Simulation summary

crystal  space group  case  method  remark  result  observed
K2CdSiTe4  I-42m  shear strain of +3.6% between the [110] and [001] directions  DFT (r2SCAN)  -  strain energy E_s 1.217 meV per atom; σ_shear 0.324 GPa  -
3R-WS2  R3m  +1.2% uniaxial strain along [11-20]  DSH  -  calculated E_g^dir 2.326 eV  unstrained WS2 (3R, R3m): smallest direct gap 2.06 eV (77 K, A exciton transition energy, exciton binding not added)
Nb2Rh  I4/mcm  -  DFT (PBEsol)  -  frequency of the lowest Γ-point optical mode (negative values denote imaginary frequencies) 120.6 cm^-1; phonon contribution to the basal-plane electrical resistivity at 300 K 51.94 μΩ·cm; phonon-limited electrical resistivity ρ_c at 300 K 54.40 μΩ·cm; total EPC strength λ 0.492; electronic mean free path at T = 300 K 3.354 nm  -
BeHgZnS3  Imm2  +1.5% (100) biaxial strain, out-of-plane dimension fixed  PET-OMAD-S (machine-learned potential)  -  strain energy E_s 4.637 meV per atom; mean biaxial stress (tension positive) 2.520 GPa  -
B7N4P3  I-4m2  -  DFT (PBEsol)  -  frequency of the lowest Γ-point optical mode (negative values denote imaginary frequencies) 185.8 cm^-1; mean κ_lat (T = 300 K) 114.5 W/mK; lattice thermal conductivity κ_⊥ (normal to c) at 300 K 139.6 W/mK; average lattice thermal conductivity of the isotopically pure crystal at 300 K 124.0 W/mK  -
YTiNO2  I2_12_12_1  -  MACE-MPA-0 (machine-learned potential)  -  ΔH_f -2.77 eV atom⁻¹  -
LaIrAsO  P4/nmm  -  DFT (LDA)  -  ΔH_f -2.04 eV atom⁻¹  -
SrPbWMoO8  I-4  -  DFT (PBEsol)  -  bulk modulus B_0 73 GPa  -
WTeCl4  P-1  -  r2SCAN+D3(BJ)  without LO-TO splitting  highest optical phonon frequency at Γ 380 cm^-1  -
Ta2Rh  I4/mcm  at the lattice parameters of Ta2Co  HSEsol  -  electronic density of states near the Fermi level (within about 0.2 eV) 0.466 states/eV per atom  -
Sn2Ge3C  Cm  -  PET-OMAD-S (machine-learned potential)  without LO-TO splitting  highest optical phonon frequency at Γ 598 cm^-1  -
Fe8Co2InSn  I4/mmm  -  PET-OMat-S (machine-learned potential)  -  average volume per atom 12.9 A^3/atom  -
Ti3Mo4  R3m  -  hybrid DFT (HSE06)  -  electronic density of states near the Fermi level (within about 0.2 eV) 0.701 states/eV per atom  -
chalcopyrite lithium indium sulfide  -  -  PET-OMat-S+D3(BJ) (machine-learned potential)  -  ΔH_f -1.05 eV atom⁻¹  -
BaCaCu4Si4N2  Cmmm  -  DFT (r2SCAN)  -  ρ 5.040 g/cc; mean nearest-neighbour (NN) spacing 2.112 Å; lattice parameter a 5.610 Å; unit-cell parameter b 11.98 Å; c-axis length 5.608 Å; Ca–neighbour distance averaged over the 4 closest atoms 2.805 Å  -
Ba3SrGe2Se8  Pm  -  DFT (LDA)  -  reciprocal of the direction-averaged inverse hole effective mass 0.428 m_0  -
ordered In1.5Al0.5Se3  R3  (0001) plane strained biaxially by +1.5%  DFT (r2SCAN)  -  average volume per atom 24.9 A^3/atom  -
Nb2VMn3  P4/mmm  -  SOGGA  -  bulk modulus B_0 250 GPa  -
PbGe3O8  R-3  -  DFT (PBEsol)  -  VRH shear modulus G 105.3 GPa; modulus of elasticity (Hill average) 268.9 GPa; ω_max(Γ) of the simulation cell 733.7 cm^-1; ν (Hill average) 0.278; longitudinal wave velocity of the polycrystalline aggregate 6.592 km s⁻¹; transverse sound velocity v_t of the polycrystalline aggregate 3.658 km s⁻¹  -
Zn8S6SeTe  R3m  -  Stillinger-Weber (force field)  -  average volume per atom 21.5 A^3/atom  -
ScSbNi2O6  R3  -1.5% biaxial strain in the (11-20) plane, other dimensions held  r2SCAN+rVV10  not the ground state  total magnetic moment per atom 0.40 μB per atom  -
Y2Sc6O  Fm-3m  -  SevenNet-0 (machine-learned potential)  -  ΔH_f -0.50 eV atom⁻¹  -
Zn2SiO4 (zinc silicate)  I-42m  +1% strain along the [001] axis, no transverse cell relaxation  rigid-ion Morse (force field)  -  strain energy E_s 0.502 meV per atom; tension-positive uniaxial stress 1.300 GPa  -
TiAu2Zn  Fm-3m  -  DFT (r2SCAN)  -  electronic density of states near the Fermi level (within about 0.2 eV) 0.522 states/eV per atom; average Fermi velocity 5.133 10⁵ m/s; orientationally averaged unscreened plasma frequency 4.947 eV; directionally averaged resistivity–mean free path product 11.56 10⁻¹⁶ Ω m²  -
BaAg2TiF8  P2/m  (100) plane strained biaxially by +1.5%  B3PW91  -  calculated E_g^dir 4.095 eV  -
MgCd2S3  Immm  -  DFT (PBEsol)  -  average volume per atom 19.0 A^3/atom  -
CsK3Au2Bi2  Pm  -  AM05  doubtful: it includes the strain energy of another functional's geometry  ΔH_f -0.36 eV atom⁻¹  -
B8 aluminum arsenide  -  (0001) plane strained biaxially by -1.2%  optB88-vdW  -  frequency of the lowest Γ-point optical mode (negative values denote imaginary frequencies) 141.2 cm^-1  -
TiCu2Al  P6_3/mmc  -  r2SCAN-L  -  electronic density of states near the Fermi level (within about 0.2 eV) 0.438 states/eV per atom  -
ordered VS1.25Te0.75  P3m1  -  rVV10  -  electronic density of states near the Fermi level (within about 0.4 eV) 0.817 states/eV per atom; spin polarisation near the Fermi level 45.11 %; largest single-site spin moment (m_max) 1.131 Bohr magnetons  -
La2IrAg  R3m  on the lattice of La2NiAg  hybrid DFT (HSE06)  -  calculated band gap 0.00 eV  -
Fe2Ni2In  R-3m  -  DFT (PBEsol)  -  ΔH_f 0.07 eV atom⁻¹  -